Calculated properties

We ran GGA-PBEsol on cubic Ba2O6TeZn [Fm-3m] and found that its net magnetization is 0.00 μ_B/atom.
When orthorhombic barium samarium oxide (BaSm2O4) [Pnma] is calculated with r2SCAN+rVV10 (remark: 4f moments left out), the net magnetization is 0.00 μ_B/atom.
We ran r²SCAN on YMgCu10 [Pmmm] and found that its net magnetization is 0.00 μ_B/atom.
We ran r²SCAN on monoclinic strontium zirconium ruthenium oxide (Sr4ZrRu3O12) [C2/m] (remark: the magnetic order is undecided) and found that its net magnetization is 0.00 μ_B/atom.
We ran r²SCAN on TaW8 [I4/mmm] and found that its net magnetization is 0.00 μ_B/atom.
We ran r²SCAN on hexagonal elpasolite Cs2NaAlF6 [R-3m] and found that its net magnetization is 0.00 μ_B/atom.
We ran r²SCAN on monoclinic Ba-Mg-In compound BaMg3In9 [C2/m] and found that its net magnetization is 0.00 μ_B/atom.
We ran r²SCAN on cubic Au-Zn compound Au7Zn [Fm-3m] and found that its net magnetization is 0.00 μ_B/atom.
When Sc6Al2O [P-3m1] is calculated with r²SCAN (remark: the magnetic order is undecided), the net magnetization is 0.33 μ_B/atom.
When tetragonal Al2HeO6Sr3 [I4/mmm] is calculated with r²SCAN, the net magnetization is 0.00 μ_B/atom.
When CaLa2Mn6Rh7O24 [R-3] is calculated with HSE (remark: the magnetic order is undecided), the net magnetization is 0.03 μ_B/atom.
We ran r2SCAN+rVV10 on orthorhombic potassium titanium oxide (K2TiO3) [Pnma] and found that its net magnetization is 0.00 μ_B/atom.
When rhombohedral aluminum sulfide (AlS) [R3m] is calculated with HSE06+D3, the net magnetization is 0.00 μ_B/atom.
We ran r2SCAN+rVV10 on CaGe3Se4 [Pm] and found that its net magnetization is 0.00 μ_B/atom.
We ran r²SCAN on tetragonal CoLaOSb [P4/nmm] and found that its net magnetization is 0.00 μ_B/atom.
When triclinic Ag24FeO32Sb7 [P1] is calculated with r²SCAN (remark: the magnetic order is undecided), the net magnetization is 0.05 μ_B/atom.
When orthorhombic CaCr2Mg28O32Sn [Fmm2] is calculated with HSE (remark: the magnetic order is undecided), the net magnetization is 0.12 μ_B/atom.
We ran HSEsol on monoclinic CdMg15S8Te8 [C2] and found that its net magnetization is 0.00 μ_B/atom.
We ran r2SCANh on tetragonal Cd7Cu16MgS32Sn8 [I-42m] and found that its net magnetization is 0.00 μ_B/atom.
When Sr2ScRuO6 [C2/m] is calculated with r2SCAN+rVV10, the net magnetization is 0.00 μ_B/atom.
When sphalerite-type CdSe is calculated with r²SCAN, the net magnetization is 0.00 μ_B/atom.
When tetragonal hafnium niobium silicide (Hf2Nb3Si4) [P41212] is calculated with r²SCAN, the net magnetization is 0.00 μ_B/atom.
We ran r²SCAN on tetragonal copper chloride (Cu3Cl4) [I-42m] and found that its net magnetization is 0.14 μ_B/atom.
When CdGa2S4 [C2/m] is calculated with r²SCAN, the net magnetization is 0.00 μ_B/atom.